Simulation summary

formula	space group	case	method	remark	true stress at the first instability (by a soft phonon) [GPa]	engineering tensile strain at the first instability [%]
cubic elemental ruthenium	Fm$\bar{3}$m	relaxed [100] tensile loading at a fixed hydrostatic pressure of 8 GPa, with the pressurized crystal as the stress and strain reference	r²SCAN	not checked against measurements; approximate; only a few wavevectors were tested	26.7	7.6